At the HSE06 level, Ba2SbBr [No. 166] (keeping the Ba2BiBr lattice) shows a C33 of 22.80 GPa, a C44 of 10.49 GPa, a Poisson's ratio νH in the Hill approximation of 0.258, a longitudinal acoustic velocity (polycrystalline average) of 2.722 km s⁻¹, an aggregate shear-wave velocity VS of 1.554 km s⁻¹ and a Debye temperature from elastic wave velocities of 145.7 K.
According to HSE06, HfGeO4 [I-4m2] (on the lattice of TiGeO4) has a C33 of 346.8 GPa, a C44 of 6.73 GPa and a Poisson's ratio νH in the Hill approximation of 0.442.